DFT results

H₂I₃ (No. 43), Te_I (site 1 of 2), 1/18 substitution
functional: r2SCAN+D3(BJ)
remark: doubtful
electronic DOS in a window of about ±0.4 eV centered on the Fermi energy: 0.217 states/eV per atom

rock-salt calcia, Bi_Ca, 1/16 substitution
functional: DFT (r2SCAN)
lattice parameter a: 4.830 Å
avg. dopant–NN distance (6 neighbors): 2.536 Å
change in average atomic volume: 2.220 %

Y-Ru-Pt-Ga compound Y₂RuPt₃Ga₄ (No. 115), neutral Vac_Ga (site 1 of 3), relative to the pure elements, supercell of 30 atoms
functional: hybrid DFT (HSE06)
remark: doubtful: it includes the strain energy of another functional's geometry
defect formation energy: 1.7 eV

PtCoO2 (R-3m), Sb substituting for Co, 1 in 7
functional: DFT (r2SCAN)
electronic DOS in a window of about ±0.4 eV centered on the Fermi energy: 0.436 states/eV per atom

Ca-Sc-Zn compound CaSc₂Zn₉ (No. 12), Au_Zn (site 2 of 3), 1/27 substitution
functional: DFT (PBEsol)
substitution energy: -0.6 eV

Heusler FeCo₂Ge (No. 225), In_Ge, 1/8 substitution
functional: DFT (r2SCAN)
electronic DOS in a window of about ±0.4 eV centered on the Fermi energy: 0.209 states/eV per atom
spin polarisation in the vicinity of the Fermi level: 47.54 %
net spin magnetisation per cell: 47 μ_B
maximum local spin moment: 3.137 μ_B

InGa₆AlN₈ (indium gallium aluminum nitride) (No. 216), neutral Inᵢ, relative to the pure elements, supercell of 32 atoms
functional: hybrid DFT (HSE06)
remark: doubtful: it includes the strain energy of another functional's geometry
defect formation energy: 10.4 eV

GdH3 (P-3c1), neutral Li interstitial, 24-atom cell, Gd-rich
functional: hybrid DFT (HSE06)
remark: doubtful: it includes the strain energy of another functional's geometry
defect formation energy: 0.8 eV

Pd-Au-Cu compound Pd₃Au₄Cu (No. 12), (010)-oriented surface, slab thickness = 10.0 Å
functional: r2SCAN+SOC
remark: doubtful: it includes the strain energy of another functional's geometry
E_surf: 1.4 J/m^2

Pt-Pd-Zn compound Pt₂Pd₃Zn₂ (No. 12)
functional: DFT (PBEsol)
θ_D from elastic constants: 275.8 K

Rb₂KAg₃Sb₂ (rubidium potassium silver antimonide) (No. 166), Na_K, 1/4 substitution
functional: N12
substitution energy: 0.6 eV

CoNiZnGe (cobalt nickel zinc germanide) (No. 216), (110)-oriented surface, slab thickness = 8.1 Å
functional: MACE-MPA-0 (machine-learned potential)
E_surf: 1.0 J/m^2

Ta5Mo2, (0001) film, about 13 Å thick ({111} on the underlying cubic axes), with V for the outermost Ta
functional: vdW-DF-C09
electronic DOS in a window of about ±0.2 eV centered on the Fermi energy: 0.967 states/eV per atom
spin polarisation in the vicinity of the Fermi level: 11.35 %
maximum local spin moment: 1.595 μ_B

Y-Ni-Ga compound YNi₃Ga₂ (No. 191), Sc_Y (6-fold site), 1/6 substitution
functional: DFT (r2SCAN)
lattice parameter a: 8.818 Å
unit-cell edge length c: 3.887 Å
avg. dopant–NN distance (6 neighbors): 2.664 Å
change in average atomic volume: -0.849 %

Ca₂Ni₃AlSi₄ (calcium nickel aluminum silicide) (No. 115), Tl_Al, 1/4 substitution
functional: DFT-LDA
electronic DOS in a window of about ±0.4 eV centered on the Fermi energy: 0.404 states/eV per atom

W-Mo compound W₂Mo₃ (No. 139), (110)-oriented surface, slab thickness = 6.7 Å
functional: r2SCAN+SOC
electronic DOS in a window of about ±0.2 eV centered on the Fermi energy: 0.866 states/eV per atom

Ti₂MnTe₆ (titanium manganese telluride) (No. 164), neutral Mnᵢ, 36-atom supercell
functional: PBEsol+DMFT
maximum long-time d-shell magnetic moment in the paramagnetic phase: 3.803 μ_B
maximum instantaneous local moment of a d shell: 3.909 μ_B

Be₂SeTe (No. 122), S_Se, 1/16 substitution
functional: SevenNet-l3i5 (machine-learned potential)
substitution energy: -0.3 eV

La₂PtAuGe₄ (lanthanum platinum gold germanide) (No. 2)
functional: DFT (PBEsol)
formation enthalpy: -0.8 eV/atom

La₃GeSe₂ (No. 71), neutral Laᵢ, 30-atom supercell
functional: DFT (r2SCAN)
maximum atomic displacement in the host lattice: 0.382 Å

CdGa2SiO6 (P-3m1), neutral O vacancy (next to 3 Si), 40-atom cell, from the pure elements
functional: DFT (PBEsol)
defect formation energy: 5.9 eV

Cs₂CaCl₂I₂ (No. 139), Br_I, 1/10 substitution
functional: hybrid DFT (HSE06)
calculated maximum bandgap in the neighbourhood of the Fermi energy: 5.376 eV
calculated HOMO-LUMO energy gap ΔE_HL: 5.376 eV

Pt-Pd compound Pt₅Pd (No. 123)
functional: DFT (r2SCAN)
electronic DOS in a window of about ±0.4 eV centered on the Fermi energy: 1.532 states/eV per atom

(11-20) LaCoPoO₆ surface (No. 149), slab thickness = 5.2 Å
functional: vdW-DF2
ionization energy: 6.1 eV